crystal  space group  method  remark  result  experimental value
BiAl(BO3)2  P63/m, No. 176  hybrid DFT (HSE06)  -  calculated E$_g$^dir 5.44 eV; calculated band gap including spin-orbit coupling 4.40 eV  -
KBa$_4$GaAs$_2$Te$_3$  No. 14  hybrid DFT (HSE06)  -  calculated E$_g$^dir 1.96 eV; calculated band gap including spin-orbit coupling 1.82 eV  -
Fe$_2$VAl  No. 160  hybrid DFT (HSE06)  -  calculated E$_g$^dir 1.18 eV  -
AgCu$_2$PS$_4$  No. 31  hybrid DFT (HSE06)  -  calculated E$_g$^dir 2.60 eV  -
CaGd$_2$O$_4$  No. 227  hybrid DFT (HSE06)  -  calculated E$_g$^dir 5.49 eV  -
Sr$_2$Bi$_2$O$_7$  No. 74  hybrid DFT (HSE06)  -  calculated E$_g$^dir 1.93 eV; calculated band gap including spin-orbit coupling 1.84 eV; calculated density 7.10 g cm⁻³; E$_{compound}$ − E$_{competing}$ phases -46 meV atom⁻¹  -
NaCuZnIn$_2$Te$_5$  No. 19  DFT (r2SCAN)  -  calculated E$_g$^dir 0.81 eV  -
Ho2O3  C2/m  hybrid DFT (HSE06)  4f levels left out  calculated E$_g$^dir 5.84 eV  Ho2O3 (Ia-3): band gap 5.42 eV